First-principles data

- gas-phase ion-pair formation e⁻ + SiMe(NH2) → SiMe⁺ + NH2⁻ + e⁻: r²SCAN-D4//ωB97X-D3(BJ) (remark: not checked against measurements) thermochemical onset at 0 K 10.96 eV
- gas-phase ion-pair formation e⁻ + SnMe3(SiMe3) → SnMe2(SiMe3)⁺ + CH3⁻ + e⁻: B2GP-PLYP-D3(BJ)//ωB97X-D3(BJ) (remark: not checked against measurements) thermochemical onset at 0 K 8.80 eV
- gas-phase dissociative ionization e⁻ + GeF4(thf) → GeF4 + THF⁺ + 2 e⁻, thf: tetrahydrofuran: PBE0-D3(BJ)//ωB97X-D3(BJ) (remark: not checked against measurements) thermochemical onset at 0 K 9.60 eV
- gas-phase dissociative ionization e⁻ + iPr → CH3CH + CH3⁺ + 2 e⁻, parent molecule: isopropyl radical: ωB97M-V//ωB97X-D3(BJ) (remark: not checked against measurements; a ground state's spin is unsure) thermochemical onset at 0 K 13.96 eV
- GeCl⁺ formation from gas-phase GeClI (e⁻ + GeClI → GeCl⁺ + I + 2e⁻): r²SCAN-D4//ωB97X-D3(BJ) (remark: not checked against measurements) thermochemical onset at 0 K 10.31 eV
- gas-phase dissociative ionization e⁻ + AlMe3(OMe2) → AlMe3 + Me2O⁺ + 2 e⁻: ωB97M-V//ωB97X-D3(BJ) (remark: not checked against measurements) thermochemical onset at 0 K 10.57 eV
- the gas-phase dissociative electron attachment e⁻ + AlFBr2 → AlFBr + Br⁻: ωB97M-V//ωB97X-D3(BJ) (remark: not checked against measurements) thermochemical onset at 0 K 0.98 eV
- gas-phase electron-impact dissociative ionization InBrI + e⁻ → Br⁺ + InI + 2e⁻: CCSD(T)//ωB97X-D3(BJ) (remark: not checked against measurements) thermochemical onset at 0 K 13.14 eV
- gas-phase ion-pair formation e⁻ + Cu(acac)(NH3) → Cu(acac)⁻ + NH3⁺ + e⁻, acac: acetylacetonato: PBE0-D3(BJ)//ωB97X-D3(BJ) (remark: not checked against measurements) thermochemical onset at 0 K 10.80 eV
- the gas-phase ion-pair formation e⁻ + SiH3(NHMe) → SiH3⁻ + NHMe⁺ (rearranged) + e⁻: r²SCAN-D4//ωB97X-D3(BJ) (remark: not checked against measurements) thermochemical onset at 0 K 8.65 eV
- gas-phase dissociative ionization e⁻ + OMCTS → C7H21O4Si4 (SMILES C[Si]1O[Si](C)(C)O[Si](C)(C)O[Si](C)(C)O1) + CH3⁺ + 2 e⁻, parent molecule: octamethylcyclotetrasiloxane: B2GP-PLYP-D3(BJ)//ωB97X-D3(BJ) (remark: not checked against measurements) thermochemical onset at 0 K 13.79 eV
- dissociative electron capture by gaseous SnCl3I to give SnCl3⁻ and atomic iodine: B2GP-PLYP-D3(BJ)//ωB97X-D3(BJ) (remark: not checked against measurements) thermochemical onset at 0 K -1.68 eV
- the gas-phase ion-pair formation e⁻ + Nb(NtBu)Cl → NbCl⁻ + NtBu⁺ (rearranged) + e⁻: ωB97M-V//ωB97X-D3(BJ) (remark: not checked against measurements; a ground state's spin is unsure) thermochemical onset at 0 K 10.29 eV
- gas-phase dissociative ionization e⁻ + HfCp2(OH)2 → HfCp2(OH)⁺ + OH + 2 e⁻: B2GP-PLYP-D3(BJ)//ωB97X-D3(BJ) (remark: not checked against measurements) thermochemical onset at 0 K 10.33 eV
- gas-phase dissociative ionization e⁻ + 4-MeC6H4NH2 → C6H6N⁺ (SMILES Nc1cc[c]cc1) + CH3 + 2 e⁻, parent molecule: 4-methylaniline: ωB97M-V//ωB97X-D3(BJ) thermochemical onset at 0 K 12.02 eV
- gas-phase dissociative ionization e⁻ + Si(NMe2)3(OMe) → Si(NMe2)2(OMe)⁺ + NMe2 + 2 e⁻: r²SCAN-D4//ωB97X-D3(BJ) (remark: not checked against measurements) thermochemical onset at 0 K 9.31 eV
- gas-phase dissociative ionization e⁻ + SeMe(SiH3) → Se(SiH3)⁺ + CH3 + 2 e⁻: CCSD(T)//ωB97X-D3(BJ) (remark: not checked against measurements) thermochemical onset at 0 K 11.72 eV
- the gas-phase dissociative electron attachment e⁻ + TaF5(NHMe2) → TaF4(NHMe2) + F⁻: PBE0-D3(BJ)//ωB97X-D3(BJ) (remark: not checked against measurements) thermochemical onset at 0 K 2.94 eV
- gas-phase dissociative ionization e⁻ + SnMe3Et → SnMe2Et⁺ + CH3 + 2 e⁻: ωB97M-V//ωB97X-D3(BJ) (remark: not checked against measurements) thermochemical onset at 0 K 9.22 eV
- gas-phase dissociative ionization e⁻ + RuMe2 → RuMe + CH3⁺ + 2 e⁻: B2GP-PLYP-D3(BJ)//ωB97X-D3(BJ) (remark: not checked against measurements) thermochemical onset at 0 K 12.07 eV
- gas-phase ion-pair formation e⁻ + ZrCl(NMe2)2 → ZrCl(NMe2)⁺ + NMe2⁻ + e⁻: PBE0-D3(BJ)//ωB97X-D3(BJ) (remark: not checked against measurements) thermochemical onset at 0 K 9.69 eV
- gas-phase dissociative electron attachment e⁻ + BCl2(NHMe) → BCl2⁻ + NHMe: PBE0-D3(BJ)//ωB97X-D3(BJ) (remark: not checked against measurements) thermochemical onset at 0 K 4.28 eV
- the gas-phase dissociative ionization e⁻ + MoCl4I → MoCl3I + Cl⁺ + 2 e⁻: ωB97M-V//ωB97X-D3(BJ) (remark: not checked against measurements) thermochemical onset at 0 K 14.72 eV
- gas-phase dissociative ionization e⁻ + AlCl2(NHtBu) → AlCl(NHtBu) + Cl⁺ + 2 e⁻: r²SCAN-D4//ωB97X-D3(BJ) (remark: not checked against measurements) thermochemical onset at 0 K 17.99 eV
- NO⁺ formation from gas-phase HNO (e⁻ + HNO → NO⁺ + H + 2e⁻): CCSD(T)//ωB97X-D3(BJ) (remark: not checked against measurements) thermochemical onset at 0 K 11.21 eV
- gas-phase dissociative ionization e⁻ + SiCl3(NMe2) → SiCl3⁺ + NMe2 + 2 e⁻: B2GP-PLYP-D3(BJ)//ωB97X-D3(BJ) (remark: not checked against measurements) thermochemical onset at 0 K 11.99 eV
- the gas-phase dissociative ionization e⁻ + SiCl3 → SiCl2⁺ + Cl + 2 e⁻: CCSD(T)//ωB97X-D3(BJ) (remark: not checked against measurements) thermochemical onset at 0 K 12.40 eV
- gas-phase DEA channel GaBr3(CO) + e⁻ → GaBr2(CO)⁻ (as loosely bound fragments) + Br: PBE0-D3(BJ)//ωB97X-D3(BJ) (remark: not checked against measurements) thermochemical onset at 0 K 0.60 eV
- the gas-phase dissociative ionization e⁻ + Ag(N2) → Ag + N2⁺ + 2 e⁻: CCSD(T)//ωB97X-D3(BJ) (remark: not checked against measurements) thermochemical onset at 0 K 15.55 eV
- dissociative electron capture by gaseous MoOCl(NH2) to give MoCl(NH2)⁻ and atomic oxygen: PBE0-D3(BJ)//ωB97X-D3(BJ) (remark: not checked against measurements; a ground state's spin is unsure) thermochemical onset at 0 K 5.16 eV
- the gas-phase ion-pair formation e⁻ + TaO2Cl → TaO2⁺ + Cl⁻ + e⁻: ωB97M-V//ωB97X-D3(BJ) (remark: not checked against measurements) thermochemical onset at 0 K 9.66 eV
- gas-phase dissociative electron attachment e⁻ + AlCl2(NEt2) → AlCl2 + NEt2⁻: r²SCAN-D4//ωB97X-D3(BJ) (remark: not checked against measurements) thermochemical onset at 0 K 3.04 eV